Computed values

DFT (PBEsol) run on Cd5S4Se (Cm), +4.5% [010] uniaxial strain finished: lowest optical phonon at the zone centre (negative if imaginary) = 42.89 cm⁻¹